Formula & Symmetry & System & Theory & Remark & Debye characteristic temperature from elastic data [K] \\
\hline
ordered Mg$_{0.5}$Zn$_{0.5}$Se & P4/mmm & - & WC & - & 350.2 \\
CaPbTe$_{2}$ & P4/mmm & - & r2SCAN & - & 204.7 \\
Ti$_{2}$MnCdC & P4/mmm & - & PBEsol & - & 513.9 \\
Mo2IrAg2Pt3 & Pmm2 & - & r2SCAN & - & 289.0 \\
Sr2MgSe3 & P-3m1 & - & r2SCAN & - & 278.9 \\
NbWMo$_{4}$ & Cmmm & - & HSE06 & - & 450.1 \\
Pb$_{2}$CdSnTe$_{4}$ & R$\bar{3}$m & - & r2SCAN & - & 164.9 \\
Ca$_{3}$Hg$_{2}$As$_{4}$ & C2/m & - & r2SCAN & - & 233.0 \\
Sn$_{2}$SeO$_{5}$ & P$\bar{4}$2$_{1}$c & - & PBEsol & - & 201.3 \\
Mo2IrCu2Pt3 & Pmm2 & - & PBEsol & - & 325.5 \\
In$_{4}$AlN$_{3}$P$_{2}$ & Cm & - & PET-OMAD-S (machine-learned potential) & - & 349.0 \\
La$_{4}$NbAs$_{2}$Te & P2/m & constrained to the La$_{4}$SbAs$_{2}$Te lattice & PBEsol & - & 205.4 \\
RuPt$_{6}$Ni & P4/mmm & constrained to the RuIr$_{6}$Ni lattice & r2SCAN & - & 345.1 \\
MgGeO3 & Pnma & on the lattice of MgSiO3 & SG4 & - & 851.5 \\
Nb$_{2}$TaC$_{2}$ & C2/c & - & HSE06 & - & 544.7 \\
CsZn2I5 & C2, #5 & - & r2SCAN & - & 94.29 \\
PuTe & Pm-3m & - & vdW-DF2 & - & 154.4 \\
TiV$_{2}$C$_{2}$ & Immm & - & HSE06 & - & 808.4 \\
Cs$_{4}$IrS$_{4}$ & C2/m & - & PBEsol & not the ground state & 131.9 \\
HfCd & P4/nmm & - & PBEsol & - & 225.2 \\
Cs2MnF4 & I4/mmm & - & HSE06 & not the ground state & 215.6 \\
Mg$_{2}$SnTe$_{4}$ & I$\bar{4}$2m & - & r2SCAN & - & 155.4 \\
ScTi$_{3}$Bi$_{2}$P$_{2}$ & P$\bar{3}$m1 & P3m1 site ordering, fraction of unlike pairs = 2% & PBEsol & - & 322.8 \\
Ti$_{5}$Fe$_{3}$ & Cmmm & - & LDA & - & 397.6 \\